Calculated properties

Formula	Symmetry	Case	Theory	Remark	Result
rhombohedral ScSbSe2Te	R3m, #160	-	PBE+D3(BJ)	-	hole mass (harmonic mean over directions) 0.563 m_e
tetragonal Ba3ZrTi2O9	P4mm, #99	-	PBEsol+U	doubtful	hole mass (harmonic mean over directions) 1.186 m_e
tetragonal Pb2ZrTiO6	P4/mmm, #123	-	LDA	-	hole mass (harmonic mean over directions) 0.435 m_e
MgZnO2	P3m1	+2% biaxial strain in the (0001) plane, other dimensions held	PBEsol	-	hole mass (harmonic mean over directions) 0.881 m_e; energy relative to the unstrained cell 8.544 meV/atom; mean in-plane stress, positive in tension 5.777 GPa
AlSbO4	P3121	at 6 GPa	PBE	doubtful	hole mass (harmonic mean over directions) 7.090 m_e
orthorhombic ordered W0.25Mo0.75S2	Imm2, #44	-	rev-vdW-DF2	doubtful	hole mass (harmonic mean over directions) 0.759 m_e
monoclinic ordered Zr0.25Ti0.75O2	Cm, #8	(010) biaxial strain, ε = +3%	PBEsol	-	hole mass (harmonic mean over directions) 2.325 m_e; energy relative to the unstrained cell 16.59 meV/atom; mean in-plane stress, positive in tension 6.887 GPa
monoclinic LaY2LuO6	Pm, #6	-	PBE	doubtful	hole mass (harmonic mean over directions) 1.058 m_e
trigonal Cd3Hg3Be5ZnS12	P31m, #157	(0001) biaxial strain, ε = -3%	r²SCAN	-	hole mass (harmonic mean over directions) 0.450 m_e; energy relative to the unstrained cell 13.86 meV/atom; mean in-plane stress, positive in tension -3.704 GPa
YLuSi2O7	C2	-	PBEsol	-	hole mass (harmonic mean over directions) 2.567 m_e; shear modulus (Hill average) 62.46 GPa; Young's modulus (Hill average) 164.3 GPa; Poisson's ratio (Hill average) 0.316; longitudinal speed of sound in a polycrystal 6.720 km/s
tetragonal LuZnAlC2	P-4m2, #115	-	PBE	-	hole mass (harmonic mean over directions) 0.573 m_e
WSe2	-	isolated sheet	PBEsol	-	hole mass (harmonic mean over directions) 0.436 m_e
monoclinic GeSn2N4	P21/m, #11	+1.8% [100]/[010] shear strain	r²SCAN+D3(BJ)	doubtful	hole mass (harmonic mean over directions) 5.181 m_e
rhombohedral RuFe3C4	R3, #146	-	GLLB-SC	doubtful	hole mass (harmonic mean over directions) 1.568 m_e
ScAlB2N4	P3m1	-	LDA	doubtful	hole mass (harmonic mean over directions) 1.697 m_e
Ge8S2Se5Te	Pm	-2% uniaxial strain along [100]	r²SCAN	-	hole mass (harmonic mean over directions) 0.400 m_e
orthorhombic ScGaAlN3	Imm2, #44	-	PBEsol	-	hole mass (harmonic mean over directions) 0.481 m_e
Na2AgBi3S6	C2/m	+1% biaxial strain in the (001) plane	LDA	doubtful	hole mass (harmonic mean over directions) 0.457 m_e
InGa3O6	Cm	-	GLLB-SC	doubtful	hole mass (harmonic mean over directions) 4.138 m_e
trigonal HfSiC2	P3m1, #156	(0001) in-plane biaxial strain of +3%, no out-of-plane cell relaxation	WC	doubtful	hole mass (harmonic mean over directions) 1.899 m_e
tetragonal LaNbO4	P-4m2, #115	-	r²SCAN	-	hole mass (harmonic mean over directions) 6.830 m_e
trigonal ordered WS1.5Te0.5	P3m1, #156	uniaxial strain ∥ [1-100]: -3.6%	LDA	-	hole mass (harmonic mean over directions) 0.892 m_e
orthorhombic GeSe	-	uniaxial strain ∥ [001]: -0.75%	rev-vdW-DF2	-	hole mass (harmonic mean over directions) 0.317 m_e
monoclinic PbCdCl4	P2/m, #10	-	GLLB-SC	-	hole mass (harmonic mean over directions) 1.506 m_e